Simulation summary

| compound | system | functional | remark | result |
|---|---|---|---|---|
| adsorbate-free anatase TiO₂(101) | etch step HCl(g) → Cl (on 1 Ti) + H (on 1 O) (HCl splitting its H-Cl bond, starting over Ti and O), simulation cell with a 1.16 nm² cross-section parallel to the surface | r2SCAN+rVV10 | not checked against measurements | pre-reaction adsorption energy, negative for a bound state -0.59 eV; product energy with respect to the separated reactants -1.08 eV |
| 2×1 reconstruction of the clean Si(001) surface | reaction H2S(g) → SH* + H* (dissociative adsorption) at the two atoms of one dimer (bare Si and bare Si), cell cross-section 2.36 nm² parallel to the surface | RPBE//r2SCAN+rVV10 | not checked against measurements | adsorption energy prior to reaction, negative for binding -0.50 eV; E_rxn (product vs. separated reactants) -2.02 eV |
| chlorinated m-HfO₂(1̄11), Cl areal density 9.2 × 10¹⁴ cm⁻² | ligand transfer Cl* + Al(CH3)3 → CH3* + AlCl(CH3)2, which hands CH3 to a top Hf atom (originally bonded to 4 O and 3 Cl), simulation cell with a 1.31 nm² cross-section parallel to the surface | RPBE//r2SCAN+rVV10 | not checked against measurements; includes the strain of a crowded layer | pre-reaction adsorption energy, negative for a bound state 0.12 eV |
| hydroxylated wz-ZnO(0001) with 5.6 bridging OH per nm² | reaction O-H* + InEt3 → O-InEt2* + C2H6 (first ligand exchange), cell cross-section 1.08 nm² parallel to the surface | rev-vdW-DF2//r2SCAN+rVV10 | not checked against measurements; the polar slab has an unscreened field | adsorption energy prior to reaction, negative for binding -1.50 eV; reaction energy after desorption of the gaseous product, relative to the separated reactants -1.91 eV; energy of the separated products relative to the separated reactants, at the best site found -2.16 eV; energy of reaction from isolated reactants to adsorbed products, before any product desorbs -2.22 eV; energy required to desorb the gaseous product 0.31 eV |
| hydroxylated rutile SnO₂(110) with 4.7 terminal OH and 4.7 μ-OH per nm² | reaction O-H* + GaMe3 → O-GaMe2* + CH4 (first ligand exchange), cell cross-section 1.29 nm² parallel to the surface | rev-vdW-DF2//r2SCAN+rVV10 | not checked against measurements; sensitive to the slab's thickness | adsorption energy prior to reaction, negative for binding -0.65 eV; reaction energy after desorption of the gaseous product, relative to the separated reactants -1.81 eV; energy of reaction from isolated reactants to adsorbed products, before any product desorbs -1.98 eV; energy required to desorb the gaseous product 0.17 eV |
| H-covered 4H-SiC(000-1) | reaction AlCH3(g) + H* → AlH(CH3)* (insertion in a surface bond) at a surface C atom, 0.98 nm² cell | HSE06-D3(BJ)//r2SCAN+rVV10 | not checked against measurements | adsorption energy prior to reaction, negative for binding -0.44 eV; E_rxn (product vs. separated reactants) -1.87 eV |
| β2(2×4) reconstruction of otherwise bare GaAs(001) | reaction H2(g) + CH3* → H* + CH4(g) (exchange with a surface group; the molecule's H atom bonds to the surface group's C atom, and the rest of the molecule stays on the surface) at a surface Ga atom at the trench's edge, As-H at a neighbouring site, 2.55 nm² periodic surface cell | ωB97M-V//r2SCAN+rVV10 | not checked against measurements | adsorption energy prior to reaction, negative for binding -0.12 eV; reaction energy after desorption of the gaseous product, relative to the separated reactants -0.28 eV; energy of reaction from isolated reactants to adsorbed products, before any product desorbs -0.54 eV; energy required to desorb the gaseous product 0.26 eV |
| hydroxylated α-cristobalite SiO₂(101) with 4.9 single silanols per nm² | reaction O-SiMe3* + H2O2 → O-SiMe2(OMe)* + H2O (oxidant's insertion; following O-H* + SiMe3(NMe2) → O-SiMe3* + HNMe2; the grafted Si is bonded to one O of the surface), cell cross-section 1.63 nm² parallel to the surface | HSE06-D3(BJ)//r2SCAN+rVV10 | not checked against measurements | adsorption energy prior to reaction, negative for binding -0.71 eV; reaction energy after desorption of the gaseous product, relative to the separated reactants -3.56 eV; energy of the separated products relative to the separated reactants, at the best site found -3.78 eV; energy of reaction from isolated reactants to adsorbed products, before any product desorbs -4.23 eV; energy required to desorb the gaseous product 0.66 eV |
| hydroxylated monoclinic ZrO₂(001) with 7.5×10¹⁴ cm⁻² bridging OH groups | reaction O-HfCl3* + H2O → O-HfCl2(OH)* + HCl (co-reactant's ligand exchange; following O-H* + HfCl4 → O-HfCl3* + HCl; the grafted Hf is bonded to two O and one OH of the surface), cell cross-section 1.07 nm² parallel to the surface | rev-vdW-DF2//r2SCAN+rVV10 | not checked against measurements | adsorption energy prior to reaction, negative for binding -1.11 eV |
| β-Si3N4(0001) with 6.0 NH2 and 6.0 NH per nm² | reaction N-H* + AlCl3 → N-AlCl2* + HCl (first ligand exchange), 1.50 nm² cell | rev-vdW-DF2//r2SCAN+rVV10 | not checked against measurements | adsorption energy prior to reaction, negative for binding -2.18 eV; reaction energy after desorption of the gaseous product, relative to the separated reactants -0.53 eV; energy of the separated products relative to the separated reactants, at the best site found -0.79 eV; energy of reaction from isolated reactants to adsorbed products, before any product desorbs -0.93 eV; energy required to desorb the gaseous product 0.40 eV |
| Si₀.₅Ge₀.₅(100)-(2×1), with one Cl on each dimer atom | etch step (*Si)2(*SiCl)GeCl + Cl(g) → Ge-Cl-Si, with the radical bridging the two atoms whose bond has parted (Cl• breaking the Ge-Si dimer bond, from the Ge side), reactant-state bonds at one Ge centre: r(Ge–Cl) = 2.16 Å, r(Ge–Si) = 2.40/2.41/2.46 Å, cell area = 1.22 nm² | rev-vdW-DF2//r2SCAN+rVV10 | not checked against measurements; one random arrangement of the alloy; without the halogen atom's spin-orbit coupling | pre-reaction adsorption energy, negative for a bound state -0.37 eV |
| clean AlN(0001̄)-(2×2) surface with Al adatoms | reaction Ga(C2H5)3(g) → Ga(C2H5)2* + C2H5* (dissociative adsorption; Ga(C2H5)2 goes to the N rest atom and C2H5 to the Al adatom) at an adatom and the nearest rest atom (bare Al and bare N), cell cross-section 1.00 nm² parallel to the surface | r2SCAN+rVV10 | not checked against measurements | adsorption energy prior to reaction, negative for binding -3.02 eV; E_rxn (product vs. separated reactants) -3.93 eV |
| defective α-AlF₃(011̄2) surface with one AlF₃ added as an ad-unit | ligand transfer F* + SiCl2(CH3)2 → Cl* + SiFCl(CH3)2, which hands Cl to the added Al atom (originally bonded to 5 F), simulation cell with a 1.92 nm² cross-section parallel to the surface | RPBE//r2SCAN+rVV10 | not checked against measurements | pre-reaction adsorption energy, negative for a bound state 0.25 eV; ΔEr from isolated reactants to desorbed products -0.11 eV; energy of reaction from the isolated reactants to the adsorbed products, without desorption -0.39 eV; E_des(product) 0.28 eV |
| hydroxylated bixbyite In2O3(111), with 3.4 bridging OH per nm² | reaction O-H* + Sn(NMe2)4 → O-Sn(NMe2)3* + HNMe2 (first ligand exchange), 1.78 nm² cell | r2SCAN+rVV10 | not checked against measurements | adsorption energy prior to reaction, negative for binding -2.03 eV; reaction energy after desorption of the gaseous product, relative to the separated reactants -2.07 eV; energy of reaction from isolated reactants to adsorbed products, before any product desorbs -2.46 eV; energy required to desorb the gaseous product 0.39 eV |
| clean Ge(001)-(2×1) surface, εxx = εyy = +1.5% | reaction AsH3(g) → AsH2* + H* (dissociative adsorption) at the two atoms of one dimer (bare Ge and bare Ge), cell cross-section 2.64 nm² parallel to the surface | RPBE//r2SCAN+rVV10 | not checked against measurements | adsorption energy prior to reaction, negative for binding -0.21 eV; E_rxn (product vs. separated reactants) -1.03 eV |
| bare GaN(101̄0) slab | etch step CHF3(g) → CF2 (near the surface, with no covalent bond to it) + F (on 1 Ga) + H (on 1 N) (CHF3 breaking its C-F bond), computational cell spanning 0.99 nm² in the surface plane | rev-vdW-DF2//r2SCAN+rVV10 | not checked against measurements | pre-reaction adsorption energy (negative = favorable) -0.43 eV; energy of reaction (infinitely separated reactants to product) -0.06 eV |
| Ir(111) surface, no adsorbates or surface termination groups | reaction MoF6 → MoF5* + F* (dissociative adsorption), cell cross-section 1.02 nm² parallel to the surface | r2SCAN+rVV10 | not checked against measurements | adsorption energy prior to reaction, negative for binding -1.14 eV; E(product, best site found) − E(separated reactants) -0.90 eV |
| α-Al₂O₃(0001), hydroxylated, 15.3 bridging OH groups/nm² | reaction O-H* + SiMe3Cl → O-SiMe3* + HCl (first ligand exchange), cell cross-section 1.37 nm² parallel to the surface | RPBE//r2SCAN+rVV10 | not checked against measurements | adsorption energy prior to reaction, negative for binding 0.18 eV; reaction energy after desorption of the gaseous product, relative to the separated reactants 1.26 eV; energy of the separated products relative to the separated reactants, at the best site found 1.14 eV |
| H-covered Si(001)-2×1, with one P atom just under the site | reaction Si3H8(g) + H* → SiH3* + Si2H6(g) (exchange with a surface group; the molecule's Si atom gives one of its own H atoms to the leaving group, and takes the surface's) at a surface Si atom, cell cross-section 2.36 nm² parallel to the surface | rev-vdW-DF2//r2SCAN+rVV10 | not checked against measurements | adsorption energy prior to reaction, negative for binding -0.45 eV |
| amorphous AlOF | ligand transfer F* + HCl → Cl* + HF, which hands Cl to a top Al atom (originally bonded to 4 F and 2 O), 1.39 nm² cell | RPBE//r2SCAN+rVV10 | not checked against measurements; one site of one small amorphous model; the starting site has a lower form | pre-reaction adsorption energy, negative for a bound state 0.13 eV; ΔEr from isolated reactants to desorbed products 0.44 eV; energy of reaction from the isolated reactants to the adsorbed products, without desorption 0.68 eV; E_des(product) -0.24 eV |
| 5-fold site on the GaF₃(011̄2) surface | ligand transfer F* + SiCl4 → Cl* + SiFCl3, which hands Cl to a top Ga atom (originally bonded to 5 F), simulation cell with a 2.01 nm² cross-section parallel to the surface | RPBE//r2SCAN+rVV10 | not checked against measurements | pre-reaction adsorption energy, negative for a bound state 0.44 eV; ΔEr from isolated reactants to desorbed products -0.29 eV; energy of reaction from the isolated reactants to the adsorbed products, without desorption 0.52 eV; E_des(product) -0.81 eV |